First-principles data

According to SevenNet-l3i5 (machine-learned potential), AgVGe [P4/nmm, no. 129] has an average volume per atom of 16.1 Å³/atom. At the r2SCAN level, AuSnSb [F-43m, no. 216] shows an average volume per atom of 26.1 Å³/atom. According to TPSS, Zr5Hg [P4/mmm, no. 123] has an average volume per atom of 22.3 Å³/atom. According to r2SCAN, lithium platinate [C2/m, no. 12] (+0.75% uniaxial strain along [100]) has an average volume per atom of 9.3 Å³/atom. At the r2SCAN level, InGa3Sb4 [I-42m, no. 121] shows an average volume per atom of 30.3 Å³/atom. According to HSE06, Cu4ZnAl [C2/m, no. 12] has an average volume per atom of 12.7 Å³/atom. At the r2SCAN+SOC level, ZrNb2N3 [P-6m2, no. 187] shows an average volume per atom of 11.1 Å³/atom. At the BEEF-vdW level, In4AlSb3P2 [Cm] shows an average volume per atom of 31.3 Å³/atom. According to OFR2, yttrium monocarbide [R-3m, no. 166] has an average volume per atom of 16.4 Å³/atom. At the LDA level, CuSi [Pm-3m] shows an average volume per atom of 12.7 Å³/atom. At the r2SCAN level, NaYIn2Br6 [R3] shows an average volume per atom of 34.6 Å³/atom. According to PET-OMat-S+D3(BJ) (machine-learned potential), YVS4 [P-1, no. 2] (at 3 GPa) has an average volume per atom of 21.0 Å³/atom.